DFT results

Within HSE06, Rb₃MoF₈ (space group Cmc2₁) is found to have a largest sphere-integrated Mo moment magnitude of 0.56 μ_B.